Calculated properties

kesterite Cu₂ZnSnSe₄, Fe-for-Sn substitution | HSE06 (remark: further charges may be stable) | (-/2-) thermodynamic transition level above the valence band edge: 0.95 eV | (-/2-) thermodynamic transition level below the conduction band edge: 0.04 eV
In₂MoO₆ (space group P4₂/mnm, #136), Nb-for-Mo substitution | DD-RSH-CAM | (+/0) thermodynamic transition level above the valence band edge: 1.02 eV | (+/0) thermodynamic transition level below the conduction band edge: 2.09 eV | (0/-) thermodynamic transition level above the valence band edge: 1.65 eV | (0/-) thermodynamic transition level below the conduction band edge: 1.46 eV
AgNiSbS3 (space group P212121), Sb vacancy | r2SCAN with HSE06 band edges | (+/-) thermodynamic transition level above the valence band edge: 0.43 eV | (+/-) thermodynamic transition level below the conduction band edge: 1.29 eV | (-/2-) thermodynamic transition level above the valence band edge: 1.47 eV | (-/2-) thermodynamic transition level below the conduction band edge: 0.26 eV | (2-/3-) thermodynamic transition level above the valence band edge: 1.47 eV | (2-/3-) thermodynamic transition level below the conduction band edge: 0.25 eV
HfZrO4 (space group Pc), vacancy of O next to interstitial H, an ordered alloy | PBE0 (remark: the atom fills the vacancy) | (3+/+) thermodynamic transition level above the valence band edge: 2.84 eV | (+/-) thermodynamic transition level above the valence band edge: 5.30 eV
h-BN, K-for-B substitution | DD-RSH-CAM | (+/0) thermodynamic transition level above the valence band edge: 1.53 eV | (+/0) thermodynamic transition level below the conduction band edge: 5.21 eV | (0/-) thermodynamic transition level above the valence band edge: 3.08 eV | (0/-) thermodynamic transition level below the conduction band edge: 3.66 eV | (-/2-) thermodynamic transition level above the valence band edge: 4.41 eV | (-/2-) thermodynamic transition level below the conduction band edge: 2.33 eV
Mg₃TeSe₂ (space group Cc, #9), Br-for-Se substitution, 4a position with (x, y, z) = (0.39, 0.25, 0.63) | HSE06 | (+/0) thermodynamic transition level above the valence band edge: 3.18 eV | (+/0) thermodynamic transition level below the conduction band edge: 0.06 eV
Ag₂TeO₃ (space group P2₁/c, #14), Ag vacancy, 4e (0.26, 0.75, 0.89) | HSE06 (remark: further charges may be stable) | (0/-) thermodynamic transition level above the valence band edge: 0.31 eV | (0/-) thermodynamic transition level below the conduction band edge: 2.80 eV
orthorhombic AgAlO₂, Cl-for-O substitution, 4a position with (x, y, z) = (0.12, 0.17, 0.44) | r2SCAN with HSE06 band edges | (+/0) thermodynamic transition level above the valence band edge: 2.32 eV | (+/0) thermodynamic transition level below the conduction band edge: 0.07 eV
Hf3N4 (space group C2/m), interstitial Li | HSE06 | (+/0) thermodynamic transition level above the valence band edge: 1.89 eV | (+/0) thermodynamic transition level below the conduction band edge: 0.00 eV
In₂AlAs₃ (space group I4̄m2, #119), O-for-As substitution, crystallographic site 4f, (x, y, z) = (0, 0.5, 0.57) | r2SCAN+rVV10 with HSE06 band edges | (+/-) thermodynamic transition level above the valence band edge: 0.64 eV | (+/-) thermodynamic transition level below the conduction band edge: 0.48 eV
CuMg₂InS₄ (space group I4̄2m, #121), Sn-for-In substitution | HSE06 | (+/0) thermodynamic transition level above the valence band edge: 1.75 eV | (+/0) thermodynamic transition level below the conduction band edge: 0.66 eV | (0/-) thermodynamic transition level above the valence band edge: 2.03 eV | (0/-) thermodynamic transition level below the conduction band edge: 0.37 eV
quartz (SiO₂) (space group P3₂21, #154), Zn-for-Si substitution | r2SCAN with HSE06 band edges (remark: further charges may be stable) | (-/2-) thermodynamic transition level above the valence band edge: 4.45 eV | (-/2-) thermodynamic transition level below the conduction band edge: 3.33 eV
Ag₂MgSiS₄ (space group I4̄, #82), Ni-for-Mg substitution | r2SCAN with HSE06 band edges (remark: further charges may be stable) | (+/0) thermodynamic transition level above the valence band edge: 0.47 eV | (+/0) thermodynamic transition level below the conduction band edge: 2.46 eV | (0/-) thermodynamic transition level above the valence band edge: 2.01 eV | (0/-) thermodynamic transition level below the conduction band edge: 0.92 eV
Be₂SnGeAs₄ (space group I4̄, #82), Al-for-Be substitution, Wyckoff 2c, x = 0, y = 0.5, z = 0.25 | r2SCAN with HSE06 band edges | (+/0) thermodynamic transition level above the valence band edge: 1.28 eV | (+/0) thermodynamic transition level below the conduction band edge: 0.03 eV
Ag2ZnIn2S5 (space group Cm), Ag vacancy, site 2a at 0.21 0 0.21 | DD-RSH-CAM (remark: further charges may be stable) | (+/-) thermodynamic transition level above the valence band edge: 0.14 eV | (+/-) thermodynamic transition level below the conduction band edge: 1.56 eV
HfTiO₄ (space group I4₁/a, #88), O self-interstitial | HSE06 | (2+/0) thermodynamic transition level above the valence band edge: 0.89 eV | (2+/0) thermodynamic transition level below the conduction band edge: 4.08 eV | (0/2-) thermodynamic transition level above the valence band edge: 2.47 eV | (0/2-) thermodynamic transition level below the conduction band edge: 2.50 eV
HfI₄ (space group C2/c, #15), H interstitial defect | r2SCAN+rVV10 with HSE06 band edges | (+/-) thermodynamic transition level above the valence band edge: 1.43 eV | (+/-) thermodynamic transition level below the conduction band edge: 1.44 eV
Sr₃Al₂P₄ (space group C2/c, #15), Al self-interstitial | HSE06 | (3+/2+) thermodynamic transition level above the valence band edge: 1.24 eV | (3+/2+) thermodynamic transition level below the conduction band edge: 0.73 eV | (2+/+) thermodynamic transition level above the valence band edge: 1.28 eV | (2+/+) thermodynamic transition level below the conduction band edge: 0.69 eV | (+/0) thermodynamic transition level above the valence band edge: 1.58 eV | (+/0) thermodynamic transition level below the conduction band edge: 0.40 eV
MgZnSn₂As₄ (space group I4̄, #82), C-for-As substitution | DD-RSH-CAM | (0/-) thermodynamic transition level above the valence band edge: 0.02 eV | (0/-) thermodynamic transition level below the conduction band edge: 1.09 eV
In₄As₃P (space group Pmm2, #25), Mg-for-In substitution, site multiplicity 1, Wyckoff letter b, coordinates 0, 0.5, 0.02 | HSE06 | (0/-) thermodynamic transition level above the valence band edge: 0.02 eV | (0/-) thermodynamic transition level below the conduction band edge: 0.62 eV
BaGaAlTe4 (space group P4/nbm), Al vacancy | r2SCAN+rVV10 with HSE06 band edges (remark: further charges may be stable) | (2+/+) thermodynamic transition level above the valence band edge: 0.31 eV | (2+/+) thermodynamic transition level below the conduction band edge: 1.35 eV | (+/-) thermodynamic transition level above the valence band edge: 0.68 eV | (+/-) thermodynamic transition level below the conduction band edge: 0.99 eV
CaGeSiO₅ (space group C2/c, #15), P-for-Si substitution | DD-RSH-CAM (remark: further charges may be stable) | (+/0) thermodynamic transition level above the valence band edge: 7.05 eV | (+/0) thermodynamic transition level below the conduction band edge: 0.63 eV | (0/-) thermodynamic transition level above the valence band edge: 7.37 eV | (0/-) thermodynamic transition level below the conduction band edge: 0.32 eV
MgGa₂SiAs₄ (space group I4̄2m, #121), Al-for-Si substitution | r2SCAN with HSE06 band edges | (0/-) thermodynamic transition level above the valence band edge: 0.04 eV | (0/-) thermodynamic transition level below the conduction band edge: 1.51 eV
Cd2ZnTe3 (space group Cc), F on Te's site, site 4a at 0.14 0.08 0.38 | HSE06 | (+/-) thermodynamic transition level above the valence band edge: 1.23 eV | (+/-) thermodynamic transition level below the conduction band edge: 0.53 eV